Ba2PO3N (Pnma) by r2SCAN + spin-orbit coupling -> hole-band spin splitting 0.00 meV, valence-band spin-splitting coefficient α 0.00 eV Å, SOC-induced conduction-band spin splitting 0.00 meV, k-linear conduction-band spin-splitting coefficient 0.00 eV Å
C26H16N8O2 (P-1) by r2SCAN + spin-orbit coupling -> hole-band spin splitting 0.00 meV, valence-band spin-splitting coefficient α 0.00 eV Å, SOC-induced conduction-band spin splitting 0.00 meV, k-linear conduction-band spin-splitting coefficient 0.00 eV Å
VBaSbO6 (P-31c) by r2SCAN + spin-orbit coupling -> hole-band spin splitting 0.00 meV, valence-band spin-splitting coefficient α 0.00 eV Å, SOC-induced conduction-band spin splitting 0.00 meV, k-linear conduction-band spin-splitting coefficient 0.00 eV Å
AgScS2O8 (C2/m) by r2SCAN + spin-orbit coupling -> hole-band spin splitting 0.00 meV, valence-band spin-splitting coefficient α 0.00 eV Å, SOC-induced conduction-band spin splitting 0.00 meV, k-linear conduction-band spin-splitting coefficient 0.00 eV Å
Ag2InAsSe4 (P1) by r2SCAN + spin-orbit coupling -> hole-band spin splitting 5 meV, valence-band spin-splitting coefficient α 0.14 eV Å, SOC-induced conduction-band spin splitting 34 meV
RhGeSe (P21) by r2SCAN + spin-orbit coupling -> hole-band spin splitting 26 meV, SOC-induced conduction-band spin splitting 7 meV, k-linear conduction-band spin-splitting coefficient 0.24 eV Å
C5H6N2O2S (P-1) by r2SCAN + spin-orbit coupling -> hole-band spin splitting 0.00 meV, valence-band spin-splitting coefficient α 0.00 eV Å, SOC-induced conduction-band spin splitting 0.00 meV, k-linear conduction-band spin-splitting coefficient 0.00 eV Å
K4Ti2(O2)2F8·H2O (C2/c) by r2SCAN + spin-orbit coupling -> hole-band spin splitting 0.00 meV, valence-band spin-splitting coefficient α 0.00 eV Å, SOC-induced conduction-band spin splitting 0.00 meV, k-linear conduction-band spin-splitting coefficient 0.00 eV Å